Calculated properties

- perovskite SrTiO3 with 3 Zr for Ti in 8 formula units, one quasi-random cell, stress-free, space group P1, pseudocubic axes a ≤ b ≤ c: LDA (remark: the same calculation in r2SCAN+rVV10 missed its lab check; the cell is polar, so this may be a frozen ferroelectric's response; omits the quantum motion that keeps real SrTiO3 non-polar) soft-mode frequency (E ∥ a) 83 cm⁻¹, soft-mode frequency ω_s in the b direction 82 cm⁻¹, soft phonon frequency for polarization along c 69 cm⁻¹, soft-mode dielectric strength normalised to the sum over all polar phonons (E ∥ a) 0.13, ratio of the soft-mode dielectric strength to the ionic permittivity along b 0.19, proportion of the ionic dielectric response along c arising from the soft phonon 0.16
- TiO2 (anatase, 8 f.u.) with 2 of the Ti sites occupied by Bi and 1 of the O sites vacant, lowest-energy arrangement identified, zero stress, space group P-1, ideal anatase cell setting with a ≤ b: r²SCAN+rVV10 (remark: this method missed its lab check; the anatase cell is probably only metastable) soft-mode frequency (E ∥ a) 296 cm⁻¹, soft-mode frequency ω_s in the b direction 184 cm⁻¹, soft phonon frequency for polarization along c 111 cm⁻¹, soft-mode dielectric strength normalised to the sum over all polar phonons (E ∥ a) 0.17, ratio of the soft-mode dielectric strength to the ionic permittivity along b 0.17, proportion of the ionic dielectric response along c arising from the soft phonon 0.16